Crystal, Case, Theory, E_vac − E_VBM [eV]
Mo3WS8, "sheet, +3.2% biaxial strain in its plane", DFT (PBE), 5.67